Calculated properties

According to CAM-B3LYP, α-tellurium dioxide (on the r2SCAN structure) has a computed bandgap of 7.12 eV. When it is measured, the optical gap is 3.5 eV.
At the mBJ level, monoclinic tungsten(VI) oxide [No. 14] (on the r2SCAN structure) shows a computed bandgap of 2.75 eV. In the lab, it shows a band gap of 2.75 eV (crystalline).